Calculated properties

Compound; Symmetry; System; Functional; Remark; Result
a-CoSi; -; melt-quenched, begun with parallel moments, atoms at rest; r2SCAN + Kubo-Greenwood on PBEsol geometries; "the same calculation in PBEsol missed its lab check on glasses; the true value may be far higher, owing to localization; this functional tends to overestimate metals' moments; a learned potential made the glass"; "ρ_res of the spin channel aligned with the starting moments alone 550 uOhm cm; channel-resolved ρ_0, spin antiparallel to the initial moments 1100 uOhm cm"
amorphous Ni3Si; -; melt-quenched, begun with parallel moments, atoms at rest; PBEsol + Kubo-Greenwood; "this method missed its lab check on glasses; one sample is partly crystalline; a learned potential made the glass"; "ρ_res of the spin channel aligned with the starting moments alone 180 uOhm cm; channel-resolved ρ_0, spin antiparallel to the initial moments 180 uOhm cm"
Al3Ti; I4/mmm; antisite disorder, D022 structure, long-range order parameter 0.89, where 1 is ordered and 0 random, begun with parallel moments, atoms at rest, averaged over directions; PBEsol + Kubo-Greenwood; "not checked against measurements; relaxed without spin"; "single-spin-channel residual resistivity ρ_0 (spin parallel to the initial magnetisation) 210 uOhm cm; ρ_0↓ (↓ = spin antiparallel to the starting moments) 210 uOhm cm"
cubic RuAl; No. 221; atomic site-swapping disorder, long-range order parameter 0.00, where 1 is ordered and 0 random, begun with parallel moments, atoms at rest, averaged over directions; PBEsol + Kubo-Greenwood; "not checked against measurements; a cell changed shape, which a film might not allow; it may no longer have this structure; relaxed without spin"; "single-spin-channel residual resistivity ρ_0 (spin parallel to the initial magnetisation) 370 uOhm cm; ρ_0↓ (↓ = spin antiparallel to the starting moments) 370 uOhm cm"
amorphous Ni60Al15C25; -; melt-quenched, begun with parallel moments, atoms at rest; PBEsol + Kubo-Greenwood; "this method missed its lab check on glasses; some light atoms bonded to each other; a learned potential made the glass"; "ρ_res of the spin channel aligned with the starting moments alone 380 uOhm cm; channel-resolved ρ_0, spin antiparallel to the initial moments 380 uOhm cm"
a-Co₅₀W₅₀; -; melt-quenched, begun with parallel moments, atoms at rest; r2SCAN + Kubo-Greenwood on PBEsol geometries; "the same calculation in PBEsol missed its lab check on glasses; this functional tends to overestimate metals' moments; a learned potential made the glass"; "ρ_res of the spin channel aligned with the starting moments alone 260 uOhm cm; channel-resolved ρ_0, spin antiparallel to the initial moments 300 uOhm cm"